Computed values

r2SCAN meta-GGA predicts that AgCuPS4 (I-4) (-0.75% (001) biaxial strain) has a lattice constant a of 5.876 Å, a lattice constant c of 8.705 Å, a density of 3.653 g/cm³, a mean distance to the nearest neighbour of 2.143 Å, a shortest distance from P to its first shell of neighbours of 2.045 Å and a longest distance from P to its first shell of neighbours of 2.045 Å.
HSE06+D3 predicts that Sb2STe2 (P2/m) (+2% uniaxial strain along [010]) has a lattice constant a of 7.069 Å, a lattice constant b of 4.208 Å, a lattice constant c of 10.28 Å, a density of 5.862 g/cm³, a mean distance to the nearest neighbour of 2.797 Å and a shortest distance from Sb to its first shell of neighbours of 2.601 Å.